First-principles data

According to DFT (PBEsol), In2SbAs in P-6m2 has a volume per atom of 25.1 Å³ per atom.
At the HSE06 hybrid DFT level, MgHgTe2 in Aem2 shows a calculated band-gap energy of 1.45 eV.
According to HISS, orthorhombic IrCo5Ag2 in Amm2 (ε = +1% along [001], all other strain components zero) has a calculated band-gap energy of 0.00 eV.
At the PBEsol+D3(BJ) level, tetragonal ZnHgSe2 in P-4m2 shows a lowest zone-center optical phonon frequency (negative if imaginary) of 19.56 cm⁻¹.